{"compound": "monoclinic Ag₂CdGeS₃Se", "space_group": "Cm, #8", "method": "HSE06", "volumetric mass density [g/cm^3]": 4.972, "mean NN distance [Å]": 2.373, "a-axis lattice constant [Å]": 8.098, "b-axis lattice constant [Å]": 7.988, "c-axis length [Å]": 7.170, "conventional-cell β [°]": 124.0}
{"compound": "orthorhombic AlGePt₂", "space_group": "Pmc2₁, #26", "method": "PBEsol", "volumetric mass density [g/cm^3]": 12.89, "mean NN distance [Å]": 2.498, "a-axis lattice constant [Å]": 3.662, "b-axis lattice constant [Å]": 6.177, "c-axis length [Å]": 5.579, "mean nearest-neighbour (NN) distance of germanium for a coordination number of 6 [Å]": 2.563}
{"compound": "Lu3AlN", "space_group": "Pm-3m", "method": "r2SCAN", "volumetric mass density [g/cm^3]": 9.528, "mean NN distance [Å]": 2.501, "a-axis lattice constant [Å]": 4.620, "mean distance between the lutetium site and the 2 closest atoms [Å]": 2.310}
{"compound": "rhombohedral AsCHf₂", "space_group": "R3m, #160", "method": "r2SCAN", "volumetric mass density [g/cm^3]": 11.62, "mean NN distance [Å]": 2.423, "a-axis lattice constant [Å]": 3.428, "c-axis length [Å]": 18.70, "mean distance between the hafnium site and the 3 closest atoms [Å]": 2.337}
{"compound": "tetragonal Ga₃NiRh₂", "space_group": "P4/mmm, #123", "method": "r2SCAN", "volumetric mass density [g/cm^3]": 10.07, "mean NN distance [Å]": 2.552, "a-axis lattice constant [Å]": 2.996, "c-axis length [Å]": 8.705, "mean distance between the nickel site and the 8 closest atoms [Å]": 2.507}
{"compound": "monoclinic Cd₃Hg₃SSe₂Te₃", "space_group": "Cm, #8", "method": "r2SCAN", "volumetric mass density [g/cm^3]": 6.635, "mean NN distance [Å]": 2.683, "a-axis lattice constant [Å]": 16.55, "b-axis lattice constant [Å]": 4.472, "c-axis length [Å]": 10.62, "conventional-cell β [°]": 105.7}
{"compound": "monoclinic HgIO₂Sb", "space_group": "P2₁/m, #11", "method": "PBEsol", "volumetric mass density [g/cm^3]": 7.026, "mean NN distance [Å]": 2.166, "a-axis lattice constant [Å]": 7.345, "b-axis lattice constant [Å]": 4.172, "c-axis length [Å]": 7.429, "conventional-cell β [°]": 92.20}
{"compound": "AgAlSe2", "space_group": "R-3m", "experiment": "AgAlSe2 (chalcopyrite, I-42d): density = 5.07 g/cm³ (X-ray)", "method": "r2SCAN", "volumetric mass density [g/cm^3]": 5.256, "mean NN distance [Å]": 2.490, "a-axis lattice constant [Å]": 3.734, "c-axis length [Å]": 22.98, "mean distance between the selenium site and the 4 closest atoms [Å]": 2.529}
{"compound": "rhombohedral AlGa₃N₄", "space_group": "R3̄m, #166", "method": "PBEsol", "volumetric mass density [g/cm^3]": 6.635, "mean NN distance [Å]": 2.083, "a-axis lattice constant [Å]": 2.956, "c-axis length [Å]": 28.98, "mean distance between the gallium site and the 6 closest atoms [Å]": 2.104}
{"compound": "monoclinic Hg₂O₃Zn", "space_group": "Cc, #9", "method": "PBEsol", "volumetric mass density [g/cm^3]": 9.495, "b-axis lattice constant [Å]": 11.15, "mean nearest-neighbour (NN) distance of mercury for a coordination number of 4 [Å]": 2.278}
{"compound": "rhombohedral AuFeO₂", "space_group": "R3̄m, #166", "method": "r2SCAN", "volumetric mass density [g/cm^3]": 9.536, "mean NN distance [Å]": 2.042, "a-axis lattice constant [Å]": 3.048, "c-axis length [Å]": 18.49, "mean distance between the iron site and the 6 closest atoms [Å]": 2.038}
{"compound": "orthorhombic BiF₃", "space_group": "Cmcm, #63", "experiment": "BiF3 (phase not stated): density = 8.3 g/cm³", "method": "HSE06+D3", "volumetric mass density [g/cm^3]": 8.066, "mean NN distance [Å]": 2.290, "a-axis lattice constant [Å]": 3.805, "b-axis lattice constant [Å]": 7.934, "c-axis length [Å]": 7.255, "mean distance between the bismuth site and the 3 closest atoms [Å]": 2.321}
{"compound": "monoclinic HgOScSe", "space_group": "C2/m, #12", "method": "PBEsol", "volumetric mass density [g/cm^3]": 7.644, "mean NN distance [Å]": 2.296, "a-axis lattice constant [Å]": 5.201, "b-axis lattice constant [Å]": 5.121, "c-axis length [Å]": 11.35, "conventional-cell β [°]": 101.9}
{"compound": "rhombohedral Au₃PtSr₂", "space_group": "R3̄m, #166", "method": "r2SCAN", "volumetric mass density [g/cm^3]": 12.09, "mean NN distance [Å]": 2.994, "a-axis lattice constant [Å]": 5.747, "c-axis length [Å]": 13.85, "mean distance between the gold site and the 6 closest atoms [Å]": 2.863}
{"compound": "monoclinic AgGa₂NaS₂Te₂", "space_group": "C2, #5", "method": "r2SCAN", "volumetric mass density [g/cm^3]": 4.658, "mean NN distance [Å]": 2.474, "a-axis lattice constant [Å]": 8.622, "c-axis length [Å]": 6.052, "conventional-cell β [°]": 130.8}
{"compound": "cubic AlPd₂Sn₃", "space_group": "Pn3̄m, #224", "method": "r2SCAN", "volumetric mass density [g/cm^3]": 7.779, "mean NN distance [Å]": 2.744, "a-axis lattice constant [Å]": 6.337, "mean nearest-neighbour (NN) distance of aluminum for a coordination number of 4 [Å]": 2.744, "mean nearest-neighbour (NN) distance of tin for a coordination number of 4 [Å]": 2.744}
{"compound": "Na3PSe3S", "space_group": "R3m", "method": "r2SCAN", "volumetric mass density [g/cm^3]": 3.224, "mean NN distance [Å]": 2.401, "a-axis lattice constant [Å]": 10.43, "c-axis length [Å]": 6.056, "mean distance between the sodium site and the 4 closest atoms [Å]": 2.977}
{"compound": "rhombohedral CoRh₃Se₈", "space_group": "R3̄m, #166", "method": "rVV10", "volumetric mass density [g/cm^3]": 6.539, "mean NN distance [Å]": 2.458, "a-axis lattice constant [Å]": 7.217, "c-axis length [Å]": 16.88, "mean distance between the selenium site and the 3 closest atoms [Å]": 2.495}
{"compound": "TiWZn4", "space_group": "P4/mmm", "method": "r2SCAN", "volumetric mass density [g/cm^3]": 9.433, "mean NN distance [Å]": 2.693, "a-axis lattice constant [Å]": 2.713, "c-axis length [Å]": 11.80, "mean distance between the tungsten site and the 12 closest atoms [Å]": 2.765}
{"compound": "hexagonal NiSn", "space_group": "P6/mmm, #191", "method": "r2SCAN", "volumetric mass density [g/cm^3]": 8.638, "mean NN distance [Å]": 2.622, "a-axis lattice constant [Å]": 5.259, "c-axis length [Å]": 4.271, "mean distance between the nickel site and the 10 closest atoms [Å]": 2.626}
{"compound": "tetragonal Cu₂GaPd", "space_group": "P4/mmm, #123", "method": "r2SCAN", "volumetric mass density [g/cm^3]": 9.678, "mean NN distance [Å]": 2.608, "a-axis lattice constant [Å]": 3.688, "mean distance between the palladium site and the 12 closest atoms [Å]": 2.640}
{"compound": "tetragonal Cu₂Ti₅W", "space_group": "I4/mmm, #139", "method": "r2SCAN", "volumetric mass density [g/cm^3]": 7.441, "mean NN distance [Å]": 2.696, "a-axis lattice constant [Å]": 4.422, "c-axis length [Å]": 12.56, "mean distance between the copper site and the 14 closest atoms [Å]": 2.882}
{"compound": "monoclinic HfSe₅SnTeZr", "space_group": "Cm, #8", "method": "r²SCAN+D3(BJ)", "volumetric mass density [g/cm^3]": 6.197, "mean NN distance [Å]": 2.703, "a-axis lattice constant [Å]": 14.38, "b-axis lattice constant [Å]": 3.818, "c-axis length [Å]": 9.267, "conventional-cell β [°]": 106.4}
{"compound": "monoclinic LaLuNb₂O₈", "space_group": "Cm, #8", "method": "r2SCAN", "volumetric mass density [g/cm^3]": 6.503, "mean NN distance [Å]": 1.993, "a-axis lattice constant [Å]": 14.93, "b-axis lattice constant [Å]": 3.890, "c-axis length [Å]": 5.522, "conventional-cell β [°]": 91.84}